At the r2SCAN+rVV10 level, the reaction SiMe3(NMe2) → SiMe3* + NMe2* (dissociative adsorption) on clean Cu(111) (periodic surface cell, 0.88 nm²) shows a net charge of the reacting Cu atom from Bader analysis of the transition state of 0.21 e, a net charge of the reacting Si atom from Bader analysis of the transition state of 2.33 e and a net charge of the reacting N atom from Bader analysis of the transition state of -1.10 e.